DFT results

At the DFT-r2SCAN level, an O atom (bonded to 1 In, 1 Ga and 1 Zn; 3.75 Å from the defect) at interstitial H (charge -1; as H on metal; nearest metals Ga at 1.7 Å, Zn at 1.7 Å, Zn at 3.4 Å, In at 3.6 Å and Zn at 3.6 Å) in a-InGaZnO4 at a low density of 4.75 g/cm³ (remark: not checked against measurements; a learned potential made the glass; usually not the lowest form at this charge; without the cell's charged background, about 0.2 eV higher per unit of positive charge; with the core hole its sign may differ) shows a ΔEB(O 1s, initial state) with respect to the pristine-film O average of 0.32 eV and an initial-state ΔBE(O 1s) vs. the same atom without the defect of -0.05 eV.